First-principles data

We ran PET-MAD-S 1.6 (machine-learned potential) on Ca₂P₂Sn [Cmc2₁] and found that its highest zone-centre vibration of the computed cell is 311.3 cm⁻¹.